Calculated properties

## •N≡Si2Ga dangling bond with an added H, near the interface of Si3N4 on polar-face Al0.25Ga0.75N, 1.1 Å into a-Si3N4 from interface 1, where Si3N4 meets the metal-polar (0001) face of Al0.25Ga0.75N
DFT-r2SCAN results
remark: one site in one model; a lower structure may be missing; not checked against measurements
binding energy (positive if bound) relative to interstitial H 5.7 Å into the amorphous Si3N4 (Fermi level at mid-gap of Al0.25Ga0.75N): 1.52 eV